Q: What does r²SCAN+rVV10 give for MoCl5 on an initially clean (110) surface of RuAl (coverage 1.00 per nm², reacted: split into MoCl4 (on Al and Ru) and Cl (on Al and Ru), 1 Mo-Cl bond opened) (remark: this method missed its lab check; other products may be lower)?
A: The reactive adsorption energy from the gas (negative if exothermic) is -5.88 eV.

Q: What does r²SCAN+rVV10 give for Ti(NMe2)4 adsorbed on bare anatase TiO2(101) (coverage 0.52 per nm², reacted: split into TiC6H18N3 (on O and Ti) and C2H6N (on Ti), 1 Ti-N bond opened) (remark: not checked against measurements; other products may be lower)?
A: The reactive adsorption energy from the gas (negative if exothermic) is -2.43 eV.

Task: estimate the rev-vdW-DF2//r²SCAN+rVV10 result for GaCl3 adsorbed on the hydrogen-terminated Si0.5Ge0.5(100) surface with a (2×1) dimer reconstruction and a single H on each dimer atom (coverage 0.82 per nm², reacted: its Ga on 1 Ge, 1 of its Cl on 1 Si, inserted into a surface bond, and in the surface 1 Ge-Si bond opened) (remark: not checked against measurements; one random arrangement of the alloy; counts from the monomer, though the vapour can be largely dimers; other products may be lower).
Answer: reactive adsorption energy from the gas (negative if exothermic) -0.88 eV

Q: What does optB88-vdW give for WF6 adsorbed on bare C54-TiSi2(001) (coverage 0.64 per nm², reacted: split into WF4 (on Si and Ti), F (on Si and Ti) and F (on Ti), 2 W-F bonds opened) (remark: not checked against measurements; the thin slab distorts; the surface is metastable, as it has a lower form; other products may be lower)?
A: The reactive adsorption energy from the gas (negative if exothermic) is -5.16 eV.

Q: What does HSE06-D3//r²SCAN+rVV10 give for 2,2,6,6-tetramethyl-3,5-heptanedione (enol) adsorbed on amorphous SiO2 with 2.1 OSiMe3 and 2.1 OH per nm² (coverage 0.69 per nm², reacted: C12H23O2 (with CH3 from the surface, on Si)) (remark: not checked against measurements; one small patch, and a learned potential made the glass; the surface is metastable, as it has a lower form; other products may be lower)?
A: The reactive adsorption energy from the gas (negative if exothermic) is -1.17 eV.

Task: estimate the rev-vdW-DF2//r²SCAN+rVV10 result for CoCp(CO)2 adsorbed on Si(100)-(2×1), with one F on each dimer atom (coverage 0.85 per nm², reacted: 1 of its O on 1 Si, 1 of its C on 1 Si, inserted into a surface bond, and in the surface 1 Si-Si bond opened) (remark: not checked against measurements; other products may be lower).
Answer: reactive adsorption energy from the gas (negative if exothermic) -0.50 eV

Q: What does rev-vdW-DF2//r²SCAN+rVV10 give for HfCp(NMe2)3 adsorbed on hydroxylated monoclinic ZrO2(-111), with 4.5 bridging OH per nm² (coverage 0.75 per nm², reacted: HfC11H24N3 (with H from the surface, on O)) (remark: not checked against measurements; other products may be lower)?
A: The reactive adsorption energy from the gas (negative if exothermic) is -1.70 eV.

Task: estimate the r²SCAN+rVV10 result for SiH3(NMe2) adsorbed on fluorinated wurtzite ZnO(10-10), with 11.9 F per nm² (coverage 0.75 per nm², reacted: split into SiC2H8N (on O) and H (on Zn), 1 Si-H bond opened) (remark: not checked against measurements; the surface is metastable, as it has a lower form; other products may be lower).
Answer: reactive adsorption energy from the gas (negative if exothermic) -1.55 eV

Q: What does RPBE give for HCl on an initially clean (100) surface of TiN (coverage 0.86 per nm², reacted: split into Cl (on Ti) and H (on Ti), 1 Cl-H bond opened) (remark: the same calculation in r2SCAN+rVV10 missed its lab check)?
A: The reactive adsorption energy from the gas (negative if exothermic) is -0.95 eV.

Task: estimate the r²SCAN+rVV10 result for W(CO)6/(2×2)-O/Ru(0001) with a quarter monolayer of hcp-site O (coverage 0.99 per nm², reacted: split into WC5O5 (on Ru) and CO (on Ru), 1 W-C bond opened) (remark: not checked against measurements; other products may be lower).
Answer: reactive adsorption energy from the gas (negative if exothermic) -3.44 eV

Task: estimate the HSE06-D3//r²SCAN+rVV10 result for adsorbed SiCl4 on fluorinated monoclinic-phase HfO2(001) with a bridging F density of 7.6 nm⁻² (coverage 0.95 per nm², reacted: split into SiCl3 (on Hf and O) and Cl (on Hf), 1 Si-Cl bond opened) (remark: not checked against measurements; one of several forms of this termination; the surface is metastable, as it has a lower form; other products may be lower).
Answer: reactive adsorption energy from the gas (negative if exothermic) -1.78 eV

Q: What does rev-vdW-DF2 give for SF4/CoSi2(111), clean surface, Si-Co-Si trilayer termination (coverage 0.91 per nm², reacted: split into SF (on Co and Si) and 3 × F (on Si), 3 S-F bonds opened) (remark: not checked against measurements; other products may be lower)?
A: The reactive adsorption energy from the gas (negative if exothermic) is -6.76 eV.

Task: estimate the RPBE-D3//r²SCAN+rVV10 result for AlMe3 adsorbed on GaAs(100)-(2×2), ending in As-S pairs (coverage 0.78 per nm², reacted: split into AlC2H6 (on As and S) and CH3 (on As), 1 Al-C bond opened) (remark: not checked against measurements; counts from the monomer, though the vapour can be largely dimers; other products may be lower).
Answer: reactive adsorption energy from the gas (negative if exothermic) -1.39 eV

Q: What does r²SCAN+rVV10 give for SiH4 on clean Cu(110) (coverage 0.93 per nm², reacted: split into SiH3 (on Cu) and H (on Cu), 1 Si-H bond opened) (remark: this method missed its lab check; other products may be lower)?
A: The reactive adsorption energy from the gas (negative if exothermic) is -1.65 eV.

Q: What does r²SCAN+rVV10 give for SiMe3F adsorbed on bare Mo(110) (coverage 0.89 per nm², reacted: split into SiC2H6F (on Mo) and CH3 (on Mo), 1 Si-C bond opened) (remark: this method missed its lab check; other products may be lower)?
A: The reactive adsorption energy from the gas (negative if exothermic) is -1.47 eV.

Q: What does r²SCAN+rVV10 give for RuO4 on clean Ta(110) (coverage 0.81 per nm², reacted: split into RuO (on Ta) and 3 × O (on Ta), 3 Ru-O bonds opened) (remark: this method missed its lab check)?
A: The reactive adsorption energy from the gas (negative if exothermic) is -16.89 eV.

Task: estimate the r²SCAN+rVV10 result for AlEt3 adsorbed on bare rutile SnO2(110) (coverage 0.78 per nm², reacted: split into AlC2H5 (on O) and C4H10 (unbound), 2 Al-C bonds opened and 1 C-C bond formed) (remark: not checked against measurements; electrons probably enter the slab's conduction band, so it's sensitive to the cell and method; depends on the slab's thickness; counts from the monomer, though the vapour can be largely dimers; other products may be lower).
Answer: reactive adsorption energy from the gas (negative if exothermic) -4.64 eV

Q: What does vdW-DF2 give for SiF4 on clean W(110) (coverage 0.88 per nm², reacted: split into SiF3 (on W) and F (on W), 1 Si-F bond opened) (remark: the same calculation in r2SCAN+rVV10 missed its lab check; other products may be lower)?
A: The reactive adsorption energy from the gas (negative if exothermic) is -0.71 eV.

Q: What does ωB97M-V//r²SCAN+rVV10 give for HCl on GaN(10-10) where each outermost Ga holds one OH and each outermost N holds one H (coverage 1.01 per nm², reacted: split into Cl (unbound) and H (on O), 1 Cl-H bond opened) (remark: not checked against measurements)?
A: The reactive adsorption energy from the gas (negative if exothermic) is -0.84 eV.

Task: estimate the r²SCAN+rVV10 result for SiMe2(NMe2)2 adsorbed on bare α-Al2O3(0001) (coverage 0.73 per nm², reacted: split into SiC4H12N (on Al and O) and C2H6N (on Al), 1 Si-N bond opened) (remark: not checked against measurements; other products may be lower).
Answer: reactive adsorption energy from the gas (negative if exothermic) -2.62 eV

Q: What does rev-vdW-DF2 give for ZnEt2 adsorbed on bare NiSi(010), in the setting Pnma, whose b is the shortest axis (coverage 0.44 per nm², reacted: split into ZnC2H5 (on Ni and Si) and C2H5 (on Si), 1 Zn-C bond opened) (remark: not checked against measurements; the thin slab distorts; the surface is metastable, as it has a lower form; other products may be lower)?
A: The reactive adsorption energy from the gas (negative if exothermic) is -2.46 eV.

Q: What does r²SCAN+rVV10 give for C2H4 on amorphous Si3N4 bearing NH2 and NH at 4.3 and 4.3 per nm², respectively (coverage 0.86 per nm², reacted: 1 of its C on 1 Si, 1 of its C on 1 N, inserted into a surface bond, and in the surface 1 Si-N bond opened) (remark: not checked against measurements; one small patch, and a learned potential made the glass; the surface is metastable, as it has a lower form; other products may be lower)?
A: The reactive adsorption energy from the gas (negative if exothermic) is -0.56 eV.

Q: What does rev-vdW-DF2 give for H2S on clean Ni(111) (coverage 1.20 per nm², reacted: split into S (on Ni) and 2 × H (on Ni), 2 S-H bonds opened) (remark: the same calculation in r2SCAN+rVV10 missed its lab check; other products may be lower)?
A: The reactive adsorption energy from the gas (negative if exothermic) is -2.99 eV.

Q: What does rev-vdW-DF2//r²SCAN+rVV10 give for adsorbed N2O on an isolated S-deficient MoS2 monolayer, one out of every 16 upper-face S atoms being absent (coverage 0.72 per nm², reacted: split into N2 (unbound) and O (on Mo), 1 N-O bond opened) (remark: not checked against measurements; other products may be lower)?
A: The reactive adsorption energy from the gas (negative if exothermic) is -4.63 eV.

Task: estimate the r²SCAN+rVV10 result for HCHO adsorbed on Ir(111)-(2×2)-O with 0.25 ML O in fcc hollows (coverage 0.98 per nm², reacted: split into CHO (on Ir and O) and H (on Ir), 1 C-H bond opened) (remark: not checked against measurements; other products may be lower).
Answer: reactive adsorption energy from the gas (negative if exothermic) -2.46 eV

Q: What does r²SCAN+rVV10 give for SiCl4 on the pristine bixbyite In2O3 (111) surface (coverage 0.56 per nm², reacted: split into SiCl3 (on O) and Cl (on In), 1 Si-Cl bond opened) (remark: not checked against measurements; other products may be lower)?
A: The reactive adsorption energy from the gas (negative if exothermic) is -3.28 eV.

Task: estimate the RPBE-D3//r²SCAN+rVV10 result for AlMe3 adsorbed on hydroxylated β-Ga2O3(010), with 5.8 terminal OH and 5.8 bridging OH per nm² (coverage 0.73 per nm², reacted: split into AlC2H6 (on O) and CH3 (on Ga), 1 Al-C bond opened) (remark: not checked against measurements; counts from the monomer, though the vapour can be largely dimers; other products may be lower).
Answer: reactive adsorption energy from the gas (negative if exothermic) -2.11 eV

Q: What does rev-vdW-DF2//r²SCAN+rVV10 give for ZnEt2 adsorbed on Ge(100)-(2×1), with one OH and one H on each dimer, and every OH on the same side of the row (coverage 0.78 per nm², reacted: split into ZnC2H6O (with OH from the surface, on O) and C2H5 (on Ge), 1 Zn-C bond opened) (remark: not checked against measurements; other products may be lower)?
A: The reactive adsorption energy from the gas (negative if exothermic) is -1.34 eV.

Q: What does vdW-DF2 give for H2Se on clean Rh(111) (coverage 1.01 per nm², reacted: split into Se (on Rh) and 2 × H (on Rh), 2 Se-H bonds opened) (remark: the same calculation in r2SCAN+rVV10 missed its lab check; other products may be lower)?
A: The reactive adsorption energy from the gas (negative if exothermic) is -2.67 eV.